A sheet of GaS (-0.5% uniaxial strain in its plane, at right angles to a shortest lattice vector) was studied in DFT-PBE, where its ionization potential equals 6.29 eV. Mn5CdS (P4/mmm) (lattice parameters set to Mn5CdSe values) was studied in DFT-r2SCAN, where its magnetic moment per atom equals 0.00 Bohr magnetons per atom. Within DFT-PBE, Ruddlesden-Popper Ba2PbO4 (I4/mmm) is found to have a low-frequency dielectric constant of 40.1. Within DFT-PBEsol, ThCo2Ge2 (P4/nmm) (FM) (remark: doubtful) is found to have a largest atomic spin magnetic moment of 0.223 μB. CaF2-type CoSi2 (under uniaxial strain of +3% in the [110] direction) was studied in DFT (LDA), where its calculated E_gap equals 0.00 eV. Within DFT-PBEsol, Bi2WO6 (Cmce) (remark: doubtful) is found to have a CBM effective mass of 0.32 mₑ. LiVF4 (I41/a) (FM) was studied in DFT-r2SCAN, where its magnetic moment per atom equals 0.33 Bohr magnetons per atom. Within DFT-r2SCAN, BaB6 (Pm-3m) (ε_biax = +3% in the (111) plane) is found to have a lowest q = 0 optical phonon frequency ν_opt (minus sign if imaginary) of 157.3 cm^-1. Within DFT-PBEsol, MnAl4 (Im-3m) is found to have an electronic density of states near the Fermi level (within about 0.4 eV) of 0.466 states/eV per atom and a largest atomic spin magnetic moment of 0.881 μB. Within MACE-MPA-0 (machine-learned potential), RhCo3 (Cmmm) ((010)-plane biaxial strain: +1.6%, cell clamped out of plane) is found to have a ΔE vs. the undeformed cell of 8.216 meV atom⁻¹ and an avg. in-plane stress (+ = tension) of 6.564 GPa. Within revTPSS, Al4TeSeP2 (Fmm2) is found to have an electronic density of states near the Fermi level (within about 0.2 eV) of 0.313 states/eV per atom. Within rSCAN, MnFe3 (P2/m) is found to have a magnetic moment per atom of 2.87 Bohr magnetons per atom. Within revPBE, SnIn (C2/m) is found to have an electronic density of states near the Fermi level (within about 0.2 eV) of 0.493 states/eV per atom and a mean magnitude of the group velocity on the Fermi surface of 12.26 10⁵ m/s. InGa2Al2P5 (Cm) was studied in DFT (LDA), where its harmonic mean of the directional hole effective masses equals 0.271 mₑ. Within PET-MAD-S 1.6 (machine-learned potential), CuAu-ordered CuInSe2 (P = 0.5 GPa) is found to have a lowest q = 0 optical phonon frequency ν_opt (minus sign if imaginary) of 52.37 cm^-1. KLaHf2O6 (Pmm2) was studied in DFT-PBEsol, where its lattice constant a equals 4.064 Å, its length of lattice vector b equals 8.219 Å, its c-axis lattice parameter equals 4.083 Å, its crystal density equals 7.682 g/cm³ and its mean nearest-neighbour (NN) spacing equals 2.173 Å.